DFT results

PBEsol on HSE06 bands + SOC gives MgCdO2 in Pmmn an electron mobility (directional average, 300 K) of 174.1 cm2/V·s. PBEsol on HSE06 bands + SOC predicts that HfSnO4 in Cmmm, No. 65 has an electron mobility (directional average, 300 K) of 187.4 cm2/V·s, an average electron mobility in the strained plane at 300 K of 188.5 cm2/V·s and an electron mobility μ_⊥ (perpendicular to the strained plane, T = 300 K) of 185.2 cm2/V·s.